PBEsol on HSE06 geometries run on sapphire (Al₂O₃), Os-on-Al substitution, charge +1, spin 1, about C1 symmetry, nucleus: Os with 6 O at 1.94 to 2.02 Å, part of the defect and with the most spin (remark: transition-metal guests' couplings missed their lab check; not fully relaxed; the orbital term is left out, and may be large; the isotropic part lacks core polarization) finished: ¹⁸⁹Os anisotropic hyperfine parameter b (A∥ = a + 2b) = 43.4 MHz
PBEsol on HSE06 geometries run on C in Fd-3m, Os on C's site, charge +1, spin 1/2, about D2d symmetry, nucleus: Os with 12 C at 1.83 to 2.59 Å, part of the defect and with the most spin (remark: transition-metal guests' couplings missed their lab check; not a gapped ground state in this method; the orbital term is left out, and may be large; the isotropic part lacks core polarization) finished: ¹⁸⁹Os anisotropic hyperfine parameter b (A∥ = a + 2b) = 52.5 MHz